Simulation summary

Task: estimate the DFT-r2SCAN result for heavily titanium-doped ZnO (P63mc, 2.78% of the zinc replaced, 1.2×10²¹ dopant atoms/cm³) (neutral dopant in a 3m configuration, repeated periodically, cell clamped at the dopant-free r2SCAN lattice) (remark: not checked against measurements).
Answer: mean nearest-neighbour distance of titanium 1.845 Å, min. NN distance of Ti 1.843 Å, longest Ti nearest-neighbor bond length 1.846 Å, deviation of the titanium position from the ideal site 0.01 Å and average distance from the original host atom to its nearest neighbors before substitution 1.973 Å

Q: What does DFT-r2SCAN give for SnO2:Ti (P42/mnm, 2.08% of Sn sites, [Ti] = 5.7×10²⁰ cm⁻³) (periodic array of neutral dopants, at the undoped r2SCAN lattice, site symmetry mmm) (remark: not checked against measurements)?
A: The mean nearest-neighbour distance of titanium is 1.989 Å, the min. NN distance of Ti is 1.983 Å, the longest Ti nearest-neighbor bond length is 2.001 Å, the deviation of the titanium position from the ideal site is 0.00 Å and the average distance from the original host atom to its nearest neighbors before substitution is 2.064 Å.